* Co$_{3}$NiSi$_{8}$ in No. 123, point defect Mn$_\text{Co}$ (site 1 of 2), site fraction 1/12: r2SCAN substitution energy 1.72 eV
* brownmillerite Ba$_{2}$In$_{2}$O$_{5}$, point defect Cd$_\text{In}$ (6-fold site), site fraction 1/8: PET-OMat-S (machine-learned potential) substitution energy 2.11 eV
* YbRh$_{2}$Si$_{2}$ in No. 139, point defect Cu$_\text{Rh}$, site fraction 1/10: PBEsol substitution energy 1.86 eV
* wurtzite CdS in P63mc, Ir substituting for Cd, 1 in 18: PBEsol substitution energy 3.58 eV
* La2C2N4O in C2/c, Br substituting for O, 1 in 6: PBEsol (remark: doubtful: the cell isn't fully relaxed) substitution energy 5.37 eV
* PtPdAgAl in P4mm, Ge substituting for Al, 1 in 8: HSE06 (remark: doubtful: it includes the strain energy of another functional's geometry) substitution energy 1.61 eV
* ZrCu4Al8 in C2/m, Ga substituting for Al (12-fold site), 1 in 16: r2SCAN substitution energy 0.28 eV
* YZrBi in I4/mmm, Sb substituting for Bi, 1 in 10: HSE06 (remark: doubtful: it includes the strain energy of another functional's geometry) substitution energy -0.76 eV
* YSi$_{2}$ in No. 191, point defect Cu$_\text{Si}$, site fraction 1/16: PBEsol substitution energy -1.37 eV
* TiGeSe$_{6}$ in No. 2, point defect Zr$_\text{Ti}$, site fraction 1/4: r2SCAN+D3(BJ) substitution energy -0.72 eV
* PdAuAg$_{6}$ in No. 187, point defect Cu$_\text{Au}$, site fraction 1/6: PET-OMat-S (machine-learned potential) substitution energy 0.52 eV
* La$_{2}$Ir$_{3}$CuP$_{4}$ in No. 21, point defect Mn$_\text{Ir}$ (4-fold site), site fraction 1/9: PET-OMat-S (machine-learned potential) substitution energy 0.33 eV
* InAuZrTe$_{3}$ in No. 2, point defect Hg$_\text{In}$, site fraction 1/6: r2SCAN substitution energy 0.40 eV
* CsSiTe$_{3}$ in No. 9, point defect Bi$_\text{Si}$ (site 1 of 2), site fraction 1/8: HSE06 (remark: doubtful: it includes the strain energy of another functional's geometry) substitution energy 1.08 eV
* β-BiTaO$_{4}$, point defect Sr$_\text{Ta}$ (site 1 of 2), site fraction 1/4: PBEsol substitution energy 5.97 eV
* CaPd$_{6}$Bi in No. 123, point defect Sr$_\text{Ca}$, site fraction 1/4: PBEsol substitution energy 0.69 eV
* Ruddlesden-Popper Ba$_{2}$SnO$_{4}$ in No. 139, point defect Ti$_\text{Sn}$, site fraction 1/5: PBEsol substitution energy -4.45 eV
* HgZnO2 in I-42d, In substituting for Hg, 1 in 8: r2SCAN substitution energy -3.16 eV
* Ti$_{3}$Si$_{5}$C$_{8}$ in No. 6, point defect P$_\text{C}$ (site 3 of 8), site fraction 1/16: HSE06 substitution energy 1.40 eV
* δ-LiAlO$_{2}$, point defect Zn$_\text{Al}$, site fraction 1/10: vdW-DF-cx (remark: doubtful: it includes the strain energy of another functional's geometry) substitution energy 5.79 eV
* Co$_{2}$FeSi in No. 225, point defect Rh$_\text{Co}$, site fraction 1/16: LDA (remark: doubtful: it includes the strain energy of another functional's geometry) substitution energy 0.12 eV
* half-Heusler TaCoSn, point defect Ti$_\text{Ta}$, site fraction 1/8: SOGGA (remark: doubtful: it includes the strain energy of another functional's geometry) substitution energy -0.01 eV
* clinoenstatite-type MgGeO$_{3}$, point defect Sn$_\text{Ge}$, site fraction 1/8: PBEsol substitution energy 1.17 eV
* cinnabar-type CdTe in No. 152, point defect Rh$_\text{Cd}$, site fraction 1/12: LDA substitution energy 1.08 eV
* Mg2Cu3P in P63/mmc, Cd substituting for Mg, 1 in 12: PET-OMat-S (machine-learned potential) substitution energy 0.59 eV
* δ-AuSn, point defect Pd$_\text{Au}$, site fraction 1/16: HSE06 substitution energy -1.03 eV
* BaScAs in No. 129, point defect Sb$_\text{As}$, site fraction 1/8: r2SCAN+SOC substitution energy 0.62 eV
* hexagonal Ga$_{2}$S$_{3}$ in No. 169, point defect Se$_\text{Ga}$ (site 1 of 2), site fraction 1/12: PBEsol substitution energy 3.17 eV
* WN2 in Fd-3m, Mo substituting for W, 1 in 8: HSE06 substitution energy 0.60 eV
* NbCo$_{4}$Ni in No. 216, point defect W$_\text{Nb}$, site fraction 1/4: r2SCAN+rVV10 substitution energy 1.05 eV
* rhombohedral Tl2LaRbI6 in No. 146, Pb_{Tl} (site 1 of 2), 1/6 substitution: SevenNet-0 (machine-learned potential) (remark: doubtful: it relaxed to a cell whose proportions differ from the given one's by over 8%) substitution energy 0.55 eV
* ordered Ge$_{3.5}$Si$_{2.5}$C in No. 160, point defect Ga$_\text{Ge}$ (site 7 of 7), site fraction 1/21: r2SCAN substitution energy 0.22 eV